DFT results

formula & space group & system & method & remark & E_form [eV/atom] & measured \\
\hline
MgCo6Si2Ge4 & P-6m2, hexagonal & - & DFT-LDA & doubtful: it includes the strain energy of another functional's geometry & -0.30 & - \\
Hf2TiC3 & Immm, orthorhombic & - & GGA-PBEsol & - & -0.94 & - \\
In2GaAlSe6 & R3, rhombohedral & - & GGA-PBE & doubtful: it includes the strain energy of another functional's geometry & -0.51 & - \\
TaSe2 (tantalum diselenide) & P63/mmc, hexagonal & nanosheet, 1 layer thick & PET-MAD-S 1.6 (machine-learned potential) & doubtful: it includes the strain energy of another functional's geometry & -0.90 & - \\
Cu5SbAsO10 & P1, triclinic & - & GGA-PBEsol & doubtful & -0.78 & - \\
H16As3PF4 & Cm & - & DFT-LDA & doubtful: it includes the strain energy of another functional's geometry & -0.57 & - \\
Mo2Co2Ni & I4/mmm & - & r²SCAN & doubtful: it includes the strain energy of another functional's geometry & 0.17 & - \\
Ti6CN5 & C2/m, monoclinic & - & SevenNet-0 (machine-learned potential) & - & -1.67 & - \\
Ta3TiGe2Si6 & C2, monoclinic & - & GGA-PBE & - & -0.40 & - \\
NiCu2Al & R-3m & - & MACE-MPA-0 (machine-learned potential) & - & -0.01 & - \\
1T-titanium ditelluride & P-3m1, trigonal & nanosheet, 1 layer thick & r²SCAN & doubtful: it includes the strain energy of another functional's geometry & -0.81 & - \\
BaCu2PAs & I4mm, tetragonal & - & WC & doubtful: it includes the strain energy of another functional's geometry & -0.55 & - \\
Ta2O5 (tantalum pentoxide) & Cmmm, orthorhombic & - & r²SCAN & - & -3.10 & Ta2O5 (phase not stated): formation enthalpy -488.8 kcal/mol (298 K, combustion calorimetry) \\
Ge5SiP6 & Cm, monoclinic & - & DFT-LDA & doubtful: it includes the strain energy of another functional's geometry & -0.03 & - \\
spinel cadmium indate & Fd-3m, cubic & - & MACE-MPA-0 (machine-learned potential) & - & -1.61 & - \\
ordered Ga0.75Al0.25As & Pm, monoclinic & - & r²SCAN+D3(BJ) & doubtful: it includes the strain energy of another functional's geometry & -0.47 & - \\
NbSnPtS6 & - & nanosheet & PET-MAD-S 1.6 (machine-learned potential) & - & -0.66 & - \\
CdIn2Se4 (cadmium indium selenide) & I-42m, tetragonal & - & optB86b-vdW & doubtful: it includes the strain energy of another functional's geometry & -0.53 & - \\
TiMo3N4 & P63/mmc & - & MACE-MPA-0 (machine-learned potential) & - & -0.67 & - \\
K5AuP2 & P63/mmc, hexagonal & - & MS2 & doubtful: it includes the strain energy of another functional's geometry & -0.38 & - \\
In2Ga3AlSb6 & Cm & - & GGA-PBEsol & - & -0.08 & - \\
In5GaAl4P10 & Pm, monoclinic & - & GGA-PBEsol & - & -0.34 & - \\
PbSiS3 & R3c & - & GGA-PBE & - & -0.48 & - \\
In2SbI & P63mc, hexagonal & - & DFT-LDA & doubtful: it includes the strain energy of another functional's geometry & -0.15 & - \\